Relaxed structures from a DFT study of Al on Zn's site at the threading screw (c-type) dislocation in ZnO (P63mc)

They can include metastable forms and reference structures, such as a clean host or a free molecule. Learned potentials proposed many of the starting structures, and made any amorphous part.

Carriers that the clean core traps (336 O and 336 Zn atoms, charge +2), relaxed in r2SCAN:
672
Lattice="17.7143 -19.567 2.6031 20.9673 19.567 -2.603 0 0 10.4225" pbc="T T T"
O 27.648 12.117 -1.498
O 18.04 12.123 -1.419
O 16.434 14.904 -1.414
O 21.23 12.134 -1.286
O 24.445 12.128 -1.311
O 19.609 14.977 -1.191
Zn 14.751 10.246 -1.081
O 22.835 14.955 -1.131
Zn 16.39 7.486 -0.871
Zn 27.698 10.245 -0.91
Zn 16.372 12.996 -0.878
O 21.21 17.775 -0.879
Zn 26.087 7.442 -0.755
Zn 17.999 10.245 -0.811
Zn 19.603 7.446 -0.677
Zn 24.464 10.249 -0.72
Zn 21.225 10.25 -0.691
Zn 26.089 13.043 -0.719
Zn 19.605 13.058 -0.673
Zn 17.98 4.659 -0.586
Zn 22.845 7.453 -0.636
Zn 22.847 13.046 -0.617
Zn 17.96 15.851 -0.585
Zn 21.217 4.667 -0.466
Zn 24.472 4.661 -0.487
Zn 21.225 15.84 -0.438
Zn 19.601 1.887 -0.227
Zn 22.832 1.892 -0.19
O 5.134 4.654 -0.136
Zn 1.913 0.893 0.068
Zn 5.133 0.89 0.067
Zn 37.385 0.866 0.114
O 9.769 2.133 0.148
O 8.308 4.778 0.061
Zn 14.583 -0.883 0.172
Zn 24.413 -0.888 0.196
Zn 8.321 0.848 0.163
O 29.055 -2.097 0.334
O 34.058 4.651 0.269
Zn 27.618 -0.797 0.367
O 9.996 7.461 0.401
Zn 16.336 -3.658 0.512
Zn 6.738 3.666 0.473
Zn 26.036 -3.674 0.59
O 11.65 4.651 0.582
O 11.6 10.263 0.558
O 30.955 -4.618 0.712
Zn 11.538 1.54 0.732
Zn 13.122 -3.583 0.845
O 30.931 4.624 0.79
Zn 8.286 6.579 0.837
O 13.218 7.471 0.768
Zn 30.815 -1.538 0.896
Zn 9.833 3.927 0.902
O 29.258 7.427 0.943
O 14.811 10.284 0.9
Zn 27.595 -6.582 0.962
O 8.273 -4.618 1.07
Zn 29.128 -3.915 1.062
O 33.102 1.681 1.075
O 29.849 1.836 1.107
O 13.441 1.998 1.061
O 14.832 4.7 1.122
O 16.426 7.476 1.107
O 27.634 10.233 1.068
O 16.399 13.119 1.095
Zn 11.562 -6.492 1.236
O 32.727 -1.958 1.16
O 9.949 -1.718 1.179
Zn 32.6 3.705 1.185
O 27.684 4.582 1.241
Zn 11.543 6.527 1.199
O 26.046 7.421 1.223
O 18.019 10.288 1.165
Zn 30.856 -6.519 1.325
O 19.61 7.445 1.301
O 22.83 7.441 1.345
O 21.22 10.27 1.287
O 24.433 10.264 1.258
O 19.613 13.108 1.303
O 26.035 13.086 1.261
Zn 9.952 -9.315 1.39
O 5.096 -4.618 1.381
O 17.987 4.617 1.393
Zn 30.939 6.514 1.385
Zn 13.141 9.337 1.371
O 22.823 13.087 1.36
O 17.989 15.936 1.383
Zn 9.967 -3.692 1.489
O 21.207 4.628 1.514
O 24.452 4.613 1.496
Zn 29.304 9.312 1.547
Zn 14.736 12.137 1.536
O 21.211 15.901 1.537
Zn 8.347 -6.509 1.604
O 6.709 -1.813 1.552
Zn 29.373 3.655 1.626
Zn 13.145 3.828 1.638
Zn 14.754 6.588 1.639
Zn 32.463 -3.828 1.747
O 3.491 -1.809 1.708
O 35.662 -1.722 1.661
O 16.338 1.772 1.655
O 25.989 1.818 1.724
Zn 27.706 6.503 1.744
Zn 16.365 9.35 1.687
Zn 27.662 12.08 1.74
O 19.561 1.816 1.753
O 22.77 1.834 1.79
Zn 26.063 9.305 1.807
Zn 17.971 12.142 1.81
Zn 16.319 14.956 1.784
Zn 17.966 6.523 1.893
Zn 19.591 9.327 1.876
Zn 22.83 9.327 1.922
Zn 21.207 12.125 1.942
Zn 24.45 12.12 1.919
Zn 6.757 -3.742 1.982
O 1.87 0.979 2.048
Zn 16.327 3.724 1.984
Zn 21.206 6.536 2.013
Zn 24.452 6.531 1.977
Zn 19.575 14.929 2.037
Zn 3.507 -3.736 2.145
O 17.915 -0.992 2.083
O 21.189 -0.974 2.1
O 5.137 0.982 2.054
O 37.254 1.01 2.093
Zn 26.103 3.761 2.122
Zn 22.829 14.91 2.099
O 14.553 -1.049 2.204
O 24.456 -0.97 2.191
Zn 8.265 -0.928 2.247
Zn 11.065 -0.65 2.231
O 8.359 1.01 2.162
Zn 19.57 3.743 2.183
Zn 22.818 3.76 2.226
Zn 33.942 -0.992 2.316
Zn 14.614 0.961 2.275
O 19.596 -14.912 2.414
O 19.57 -3.751 2.369
O 22.824 -3.748 2.414
Zn 5.128 -0.959 2.411
O 27.663 -1.031 2.383
Zn 37.315 -0.946 2.447
Zn 30.354 0.655 2.403
O 33.697 1.161 2.369
Zn 21.203 17.692 2.352
O 16.332 -14.916 2.527
O 16.316 -3.754 2.489
Zn 1.888 -0.954 2.458
Zn 17.932 0.947 2.455
Zn 21.149 0.953 2.515
Zn 24.315 0.965 2.544
O 6.755 3.755 2.464
O 17.97 -12.13 2.619
O 21.215 -12.12 2.583
O 19.588 -9.325 2.628
O 17.963 -6.529 2.602
O 21.201 -6.527 2.556
O 26.069 -3.789 2.583
O 24.429 -12.079 2.703
O 16.355 -9.338 2.748
O 22.819 -9.312 2.663
O 24.448 -6.545 2.667
Zn 27.132 0.739 2.707
O 11.545 1.112 2.671
O 14.732 -12.113 2.826
O 14.723 -6.574 2.805
O 13.073 -3.802 2.831
Zn 16.279 -1.806 2.842
Zn 19.546 -1.831 2.806
O 30.851 -1.105 2.849
Zn 3.515 1.828 2.774
O 8.35 6.567 2.813
O 26.074 -9.335 2.856
O 27.678 -6.56 2.939
Zn 22.787 -1.833 2.86
Zn 6.729 1.825 2.884
Zn 35.723 1.88 2.913
O 9.954 3.849 2.853
Zn 17.999 -15.877 2.991
Zn 21.224 -15.885 2.966
O 13.105 -9.32 3.019
O 29.269 -3.825 3.014
Zn 25.978 -1.906 3.038
O 9.987 9.318 3.007
Zn 17.963 -4.621 3.116
Zn 21.182 -4.627 3.073
Zn 5.11 4.631 3.085
Zn 14.771 -15.895 3.174
Zn 19.609 -13.08 3.166
Zn 22.819 -13.084 3.21
O 11.492 -12.113 3.16
Zn 19.59 -7.443 3.222
O 11.487 -6.512 3.215
Zn 24.394 -4.654 3.181
Zn 9.824 1.918 3.187
O 32.432 3.837 3.152
O 11.602 6.497 3.181
Zn 16.389 -13.074 3.285
Zn 17.999 -10.269 3.292
Zn 21.204 -10.264 3.253
Zn 16.392 -7.454 3.342
Zn 22.795 -7.439 3.259
O 30.926 -6.479 3.307
Zn 14.77 -4.672 3.306
Zn 24.401 -10.236 3.376
O 9.884 -9.319 3.368
Zn 13.191 -1.937 3.391
Zn 29.141 -1.918 3.42
Zn 8.259 4.68 3.367
O 30.836 6.531 3.368
O 13.205 9.296 3.35
Zn 14.778 -10.242 3.487
Zn 26.004 -7.468 3.452
Zn 27.571 -4.691 3.509
O 9.761 -3.844 3.457
Zn 34.177 4.717 3.484
O 29.243 9.32 3.527
O 14.812 12.116 3.511
Zn 13.174 -13.043 3.564
Zn 27.644 -10.243 3.633
Zn 13.167 -7.442 3.641
O 8.246 -6.554 3.583
O 13.14 3.582 3.606
O 29.112 3.781 3.621
O 14.789 6.46 3.612
Zn 9.926 7.444 3.62
O 32.476 -3.562 3.71
O 27.614 6.538 3.725
O 16.409 9.29 3.663
O 27.629 12.108 3.717
Zn 11.561 -10.245 3.811
Zn 29.248 -7.437 3.756
Zn 11.541 -4.62 3.801
Zn 32.364 2.04 3.767
Zn 11.477 4.641 3.836
O 26.025 9.316 3.785
Zn 11.536 10.25 3.793
O 18.022 12.117 3.785
O 16.434 14.948 3.754
O 11.342 -1.384 3.945
O 18.001 6.467 3.87
O 19.62 9.293 3.853
O 22.831 9.301 3.901
O 21.234 12.118 3.92
O 24.442 12.137 3.897
Zn 9.947 -7.451 4.005
Zn 30.803 -4.637 3.961
O 6.674 -3.65 3.97
O 16.37 3.646 3.962
Zn 30.812 4.693 3.99
O 21.217 6.484 3.99
O 24.426 6.478 3.957
Zn 13.122 7.439 4.017
O 19.636 14.93 4.017
O 3.461 -3.674 4.122
O 26.023 3.641 4.113
Zn 14.747 10.24 4.132
O 22.85 14.947 4.078
O 8.179 -0.792 4.227
O 30.617 1.31 4.191
O 19.589 3.679 4.16
O 22.809 3.678 4.205
Zn 29.288 7.478 4.168
Zn 9.555 -2.145 4.322
O 33.972 -0.767 4.282
O 14.603 0.839 4.272
Zn 12.758 1.726 4.332
Zn 14.683 4.609 4.313
Zn 16.345 7.433 4.336
Zn 27.679 10.241 4.31
Zn 16.361 13.039 4.299
O 21.246 17.746 4.331
Zn 8.27 -4.764 4.354
Zn 32.105 -1.711 4.406
O 1.848 -0.887 4.433
O 5.059 -0.877 4.389
O 37.288 -0.869 4.416
O 17.924 0.89 4.43
Zn 17.976 10.236 4.39
O 21.167 0.895 4.491
O 24.375 0.887 4.519
Zn 28.822 2.136 4.547
Zn 27.602 4.761 4.492
Zn 19.577 7.441 4.53
Zn 26.039 7.482 4.462
Zn 21.212 10.238 4.519
Zn 24.445 10.263 4.491
Zn 19.603 13.021 4.533
Zn 26.082 13.056 4.492
Zn 5.101 -4.655 4.606
O 27.455 0.786 4.573
Zn 17.928 4.643 4.627
Zn 22.821 7.453 4.577
Zn 22.84 13.042 4.593
Zn 17.99 15.782 4.629
Zn 21.182 4.665 4.744
Zn 24.423 4.667 4.713
O 16.342 -1.875 4.83
O 19.587 -1.873 4.787
O 22.846 -1.874 4.839
Zn 35.621 -1.851 4.788
O 3.537 1.879 4.753
Zn 16.225 1.858 4.785
Zn 21.235 15.819 4.768
O 21.215 -15.817 4.946
Zn 3.476 -1.881 4.946
Zn 6.68 -1.871 4.875
O 6.832 1.864 4.868
O 35.693 1.902 4.876
O 17.958 -15.808 4.97
O 26.118 -1.888 5.016
Zn 19.525 1.884 4.979
Zn 22.753 1.893 5.044
O 19.597 -13.037 5.144
O 17.96 -4.646 5.095
O 21.213 -4.648 5.052
O 10.165 1.882 5.118
Zn 25.91 1.929 5.109
O 5.163 4.644 5.067
O 14.692 -15.786 5.161
O 22.836 -13.031 5.19
O 21.214 -10.238 5.231
O 19.592 -7.441 5.201
O 22.834 -7.436 5.237
O 24.47 -4.657 5.162
O 16.347 -13.027 5.264
O 17.984 -10.254 5.269
O 16.378 -7.48 5.318
O 14.785 -4.77 5.285
Zn 17.965 -0.886 5.306
Zn 21.2 -0.898 5.33
Zn 1.918 0.903 5.27
Zn 5.171 0.892 5.279
Zn 37.373 0.894 5.294
O 8.418 4.65 5.336
Zn 17.987 -17.727 5.39
O 24.449 -10.225 5.352
O 26.08 -7.453 5.428
O 13.319 -2.124 5.365
O 29.462 -1.869 5.351
Zn 24.449 -0.895 5.412
Zn 14.771 -0.84 5.387
Zn 8.511 0.884 5.365
O 13.114 -12.992 5.542
O 14.732 -10.223 5.465
O 27.724 -4.658 5.478
Zn 34.175 0.844 5.45
O 34.14 4.78 5.456
Zn 19.609 -14.936 5.648
O 13.098 -7.453 5.623
Zn 19.588 -3.675 5.603
Zn 22.819 -3.686 5.643
Zn 27.766 -0.958 5.611
O 10.008 7.446 5.599
O 29.33 -7.456 5.735
Zn 16.357 -3.658 5.703
Zn 6.757 3.661 5.704
Zn 16.392 -14.921 5.756
Zn 21.212 -12.117 5.815
O 11.495 -10.252 5.791
Zn 17.992 -6.474 5.829
Zn 21.204 -6.48 5.791
O 11.442 -4.642 5.798
Zn 26.04 -3.697 5.847
O 32.619 2.08 5.752
O 11.639 4.645 5.808
O 11.596 10.245 5.771
Zn 18.008 -12.125 5.854
Zn 19.604 -9.296 5.861
Zn 22.808 -9.291 5.903
Zn 24.426 -6.493 5.905
O 30.95 -4.652 5.929
Zn 11.548 -1.539 5.94
Zn 14.798 -12.088 6.046
Zn 24.402 -12.099 5.95
Zn 16.409 -9.32 5.984
O 9.876 -7.458 5.987
Zn 9.968 3.583 6.045
O 30.768 4.674 5.989
Zn 8.339 6.49 6.031
O 13.203 7.443 5.993
Zn 26.034 -9.315 6.089
Zn 14.81 -6.568 6.059
Zn 13.26 -3.915 6.123
O 14.808 10.247 6.109
Zn 27.65 -6.514 6.159
Zn 29.269 -3.62 6.201
Zn 30.761 1.436 6.161
O 29.224 7.481 6.151
Zn 13.167 -9.31 6.251
O 8.256 -4.693 6.328
O 9.643 -1.993 6.265
Zn 32.573 4.044 6.263
O 14.809 4.613 6.285
O 16.408 7.437 6.312
O 27.641 10.288 6.289
O 16.448 12.998 6.276
Zn 11.559 -12.109 6.399
Zn 11.551 -6.513 6.417
O 13.129 1.714 6.399
Zn 11.525 6.493 6.437
O 26.015 7.475 6.439
O 18.029 10.23 6.366
O 32.476 -1.705 6.462
O 28.953 1.988 6.528
O 27.586 4.701 6.468
O 19.614 7.426 6.509
O 21.229 10.257 6.498
O 24.43 10.283 6.469
O 19.635 13.067 6.513
O 26.052 13.108 6.472
Zn 9.95 -9.317 6.596
Zn 30.846 -6.517 6.567
O 5.099 -4.607 6.585
O 17.987 4.616 6.61
Zn 30.897 6.579 6.602
O 22.826 7.442 6.556
Zn 13.137 9.311 6.581
O 22.837 13.088 6.572
O 18.038 15.865 6.617
Zn 13.116 3.69 6.703
O 21.212 4.618 6.724
O 24.432 4.619 6.693
Zn 14.746 12.102 6.73
O 21.243 15.888 6.748
Zn 9.943 -3.82 6.848
Zn 32.446 -3.734 6.783
O 35.773 -1.853 6.772
O 6.743 -1.767 6.847
O 16.369 1.814 6.782
Zn 14.739 6.507 6.811
Zn 29.304 9.359 6.769
Zn 8.335 -6.577 6.852
O 3.512 -1.809 6.926
Zn 16.361 9.312 6.888
O 19.578 1.816 6.959
O 22.809 1.816 7.02
Zn 29.256 3.86 7.021
Zn 27.672 6.598 6.994
Zn 26.069 9.356 7.029
Zn 18.014 12.067 7.025
Zn 16.436 14.775 7.032
O 26.017 1.805 7.055
Zn 17.965 6.522 7.102
Zn 19.608 9.302 7.089
Zn 22.842 9.324 7.136
Zn 24.472 12.138 7.132
Zn 6.759 -3.717 7.181
Zn 16.325 3.743 7.207
Zn 21.21 6.525 7.224
Zn 24.447 6.533 7.19
Zn 21.237 12.106 7.158
O 17.949 -0.981 7.293
O 21.21 -0.975 7.312
O 1.936 0.974 7.25
O 5.188 0.993 7.263
O 37.416 0.962 7.27
Zn 19.639 14.875 7.253
Zn 22.867 14.909 7.312
O 17.991 -17.674 7.366
Zn 3.514 -3.735 7.361
Zn 34.167 -1.072 7.43
O 14.725 -1.013 7.388
O 24.475 -0.98 7.394
O 8.543 1.051 7.399
Zn 19.573 3.741 7.389
Zn 22.82 3.746 7.444
Zn 26.069 3.768 7.357
Zn 8.466 -0.955 7.473
Zn 12.025 0.637 7.45
Zn 14.817 0.925 7.474
O 34.313 0.902 7.468
O 19.612 -14.913 7.628
O 22.836 -3.751 7.622
O 19.588 -3.746 7.583
O 27.805 -1.031 7.62
Zn 37.349 -0.977 7.642
Zn 5.143 -0.945 7.636
Zn 31.336 -0.728 7.599
Zn 21.275 17.676 7.562
O 16.354 -14.904 7.736
O 16.336 -3.753 7.693
Zn 1.905 -0.955 7.664
Zn 17.947 0.96 7.652
Zn 21.172 0.953 7.723
Zn 27.683 0.956 7.683
O 6.775 3.756 7.683
O 17.986 -12.125 7.831
O 21.233 -12.126 7.795
O 19.601 -9.327 7.839
O 17.976 -6.53 7.809
O 21.213 -6.531 7.769
O 26.08 -3.748 7.824
Zn 24.392 0.948 7.789
O 24.471 -12.127 7.925
O 22.838 -9.325 7.879
O 24.456 -6.534 7.883
O 11.537 -1.124 7.886
Zn 32.782 1.929 7.95
O 14.764 -12.069 8.024
O 16.373 -9.324 7.96
O 14.744 -6.563 8.035
Zn 19.573 -1.825 8.024
Zn 3.566 1.836 7.981
Zn 6.821 1.81 8.033
O 10.018 3.8 8.033
O 8.366 6.574 8.006
O 26.078 -9.345 8.064
O 27.686 -6.576 8.132
O 13.137 -3.848 8.074
Zn 16.359 -1.821 8.117
Zn 22.815 -1.835 8.067
O 31.034 1.101 8.13
Zn 35.934 1.868 8.101
Zn 18.011 -15.875 8.205
Zn 21.242 -15.886 8.175
O 13.109 -9.311 8.23
O 29.315 -3.802 8.186
Zn 26.061 -1.819 8.212
O 9.982 9.318 8.22
Zn 17.984 -4.625 8.317
Zn 21.198 -4.631 8.285
O 32.538 3.785 8.275
Zn 5.132 4.625 8.308
Zn 14.785 -15.864 8.387
Zn 19.622 -13.08 8.378
Zn 22.835 -13.095 8.425
O 11.486 -12.105 8.384
Zn 19.602 -7.445 8.433
O 11.489 -6.493 8.4
Zn 24.414 -4.637 8.403
Zn 13.264 -1.917 8.415
O 11.601 6.511 8.417
Zn 16.399 -13.063 8.491
Zn 18.011 -10.267 8.507
Zn 21.215 -10.269 8.465
Zn 22.81 -7.446 8.47
O 30.915 -6.52 8.545
Zn 8.324 4.674 8.504
Zn 24.42 -10.271 8.581
O 9.886 -9.287 8.578
Zn 16.414 -7.45 8.57
Zn 14.833 -4.674 8.592
Zn 27.613 -4.691 8.641
Zn 9.906 1.939 8.597
O 30.87 6.478 8.576
O 13.207 9.314 8.56
Zn 14.794 -10.21 8.705
Zn 26.012 -7.472 8.651
O 32.63 -3.887 8.744
O 13.325 3.838 8.672
Zn 34.233 4.69 8.719
O 29.255 9.291 8.745
O 14.82 12.12 8.712
Zn 13.216 -12.944 8.806
Zn 27.641 -10.266 8.842
Zn 13.167 -7.429 8.841
O 8.3 -6.456 8.827
O 9.945 -3.582 8.816
Zn 29.151 -1.962 8.779
O 14.841 6.55 8.791
Zn 9.924 7.445 8.842
O 16.427 9.329 8.868
Zn 11.558 -10.222 9.021
Zn 29.234 -7.459 8.98
O 29.322 3.634 8.971
Zn 11.548 4.625 9.008
O 27.665 6.463 8.968
O 26.047 9.293 9.005
Zn 11.532 10.246 9.002
Zn 11.612 -4.633 9.053
Zn 30.842 -4.65 9.135
O 18.021 6.481 9.084
O 19.634 9.298 9.068
O 22.84 9.304 9.114
Zn 9.968 -7.424 9.239
O 6.715 -3.641 9.159
O 11.746 1.369 9.164
O 16.411 3.65 9.196
Zn 31 4.637 9.24
O 21.235 6.486 9.202
O 24.447 6.475 9.168
Zn 13.14 7.453 9.209
O 3.495 -3.673 9.339
O 31.027 -1.424 9.297
O 26.073 3.671 9.33
O 34.238 -0.984 9.404
O 19.625 3.68 9.368
O 22.846 3.688 9.421
Zn 29.327 7.441 9.389
Zn 8.401 -4.602 9.521
Zn 10.319 -1.722 9.535
O 8.476 -0.834 9.471
O 14.907 0.79 9.454
Zn 13.531 2.144 9.541
Zn 6.738 -7.417 9.552
O 1.904 -0.891 9.644
O 5.154 -0.886 9.613
O 37.36 -0.889 9.628
O 18.022 0.879 9.63
Zn 29.632 1.747 9.59
Zn 14.814 4.764 9.571
Zn 32.786 -2.236 9.662
O 21.23 0.895 9.7
O 27.807 0.883 9.693
Zn 27.75 4.63 9.688
Zn 5.154 -4.632 9.821
O 24.477 0.901 9.761
Zn 6.854 -1.851 9.978
O 19.558 -1.87 10.004
O 22.823 -1.872 10.05
O 3.513 1.881 9.962
O 6.75 1.881 10.021
Zn 35.812 -1.968 10.119
Zn 3.548 -1.876 10.149
O 16.261 -1.862 10.1
Zn 16.401 1.874 10.106
Zn 26.148 1.878 10.143
O 35.724 1.874 10.089
O 17.986 -15.81 10.187
O 21.236 -15.81 10.155
O 26.072 -1.855 10.197
Zn 34.21 0.718 10.2
O 17.929 -4.64 10.299
O 21.194 -4.646 10.264
O 12.927 -1.881 10.346
O 14.748 -15.795 10.372
O 19.597 -13.027 10.356
O 22.836 -13.038 10.402
O 21.205 -10.236 10.442
O 19.573 -7.435 10.412
O 22.82 -7.436 10.446
O 24.449 -4.651 10.381
O 16.355 -13.017 10.472
O 17.968 -10.234 10.484
O 16.334 -7.437 10.544
Zn 17.923 -0.889 10.522
Zn 21.178 -0.896 10.538
Zn 18.074 -17.73 10.611
O 24.435 -10.24 10.556
O 26.041 -7.49 10.629
O 27.628 -4.768 10.62
O 14.672 -4.649 10.56
O 14.726 -10.221 10.681
O 13.134 -13.011 10.777
O 13.08 -7.446 10.82
Zn 19.568 -3.676 10.812
Zn 19.633 -14.926 10.858
Zn 22.801 -3.683 10.855
Zn 16.428 -14.907 10.969
Zn 21.218 -12.115 11.027
O 11.494 -10.253 10.997
O 29.314 -7.452 10.962
Zn 17.976 -6.467 11.048
Zn 21.192 -6.479 11
O 11.448 -4.647 11.024
Zn 18.011 -12.108 11.064
Zn 24.412 -12.116 11.149
Zn 19.598 -9.29 11.073
Zn 22.804 -9.293 11.108
Zn 24.414 -6.491 11.109
Zn 16.391 -9.288 11.196
O 9.884 -7.451 11.214
Zn 14.813 -12.082 11.274
Zn 26.015 -9.342 11.3
Zn 14.752 -6.486 11.254
Zn 13.163 -9.296 11.463
Zn 11.571 -12.109 11.606
O 17.984 -17.685 12.592
